{"formula": "rock-salt CaO supercell with 8 of its 16 Ca atoms replaced by Be", "case": "single quasirandom atomic arrangement, relaxed to σij = 0", "xc": "DFT (LDA)", "remark": "not checked against measurements; the rock-salt cell is probably only metastable; the rock-salt cell is partly reconstructed", "energy relative to 0.5 rock-salt CaO + 0.5 wurtzite BeO [meV per formula unit]": 404.5}